Calculations on In6NPSb4 in Pmm2 with DFT (LDA) (remark: doubtful: it includes the strain energy of another functional's geometry) yield an energy of formation of 0.0 eV/atom.
Calculations on hexagonal Sr3ZnGa3Si2 in P-62m with rev-vdW-DF2 (remark: doubtful: it includes the strain energy of another functional's geometry) yield an energy of formation of -0.4 eV/atom.
Calculations on orthorhombic Sr2TaNO3 in Cmcm with SCAN (remark: doubtful: it includes the strain energy of another functional's geometry) yield an energy of formation of -2.8 eV/atom.
With AM05, we obtain for KTlZn2F6 in Fm-3m (remark: doubtful: it includes the strain energy of another functional's geometry) an energy of formation of -2.3 eV/atom.
Calculations on cubic Sr2ScNbO6 in Fm-3m with hybrid DFT (HSE06) yield an energy of formation of -3.3 eV/atom.
With DFT (r2SCAN), we obtain for monoclinic MgCd2ZnS4 in Pm an energy of formation of -1.1 eV/atom.
With PBEsol+D3(BJ), we obtain for hexagonal CaCu2Al3 in P6/mmm (remark: doubtful: it includes the strain energy of another functional's geometry) an energy of formation of -0.3 eV/atom.
With DFT (PBEsol), we obtain for triclinic Rb2Na2ZrS3Se in P1 an energy of formation of -1.3 eV/atom.
With DFT (PBEsol), we obtain for SnPbGe2CSi3 in Pm an energy of formation of 0.4 eV/atom.
With DFT (r2SCAN), we obtain for rhombohedral Pb7Se6Te in R3m an energy of formation of -0.5 eV/atom.
With MACE-MPA-0 (machine-learned potential), we obtain for tetragonal ordered InP0.5Sb0.5 in I-42d an energy of formation of -0.2 eV/atom.
With r2SCAN+D3(BJ), we obtain for Ca2CdI6 in C2/m an energy of formation of -1.7 eV/atom.
With DFT (PBEsol), we obtain for tetragonal In5GaSb6 in P-4m2 an energy of formation of -0.1 eV/atom.
With hybrid DFT (HSE06), we obtain for Ca2Tl3Al in Cm an energy of formation of -0.3 eV/atom.
Calculations on TiMoN2 in Pmmn with r2SCAN+rVV10 (remark: doubtful: it includes the strain energy of another functional's geometry) yield an energy of formation of -1.3 eV/atom.
Calculations on Cr3N in P6322 with DFT (PBEsol) yield an energy of formation of -0.4 eV/atom.
Calculations on rhombohedral ZnCP2 in R-3m with LAK yield an energy of formation of 0.5 eV/atom.
Calculations on TiNb6Ga in Amm2 with optB88-vdW yield an energy of formation of -0.1 eV/atom.
With r2SCAN-L, we obtain for hexagonal W4VC5 in P-6m2 an energy of formation of -0.2 eV/atom.
With vdW-DF, we obtain for orthorhombic HfS2 (hafnium disulphide) in Pca21 an energy of formation of -1.7 eV/atom.
Calculations on tetragonal Cu2SnGeP4 in I-4 with MACE-MPA-0 (machine-learned potential) yield an energy of formation of 0.0 eV/atom.
With SCAN+rVV10, we obtain for YPdGa2Al4 in P4/mmm an energy of formation of -0.7 eV/atom.
With DFT (PBEsol), we obtain for Pd2AgAu in P2/m an energy of formation of -0.1 eV/atom.
With r2SCAN+rVV10, we obtain for Mn2GeSe4 in Cmmm (remark: not the ground state) an energy of formation of -0.6 eV/atom.